Simulation summary

Formula, Functional, Remark, Allen–Feldman thermal conductivity κAF at room temperature [W/m-K], Thermal diffusivity at room temperature [mm²/s]
glassy 51Nb2O5–49Ta2O5 (mol%), r²SCAN+rVV10, a learned potential made the glass; this method failed its lab check; its conductivities tend to be low, 0.689, 0.327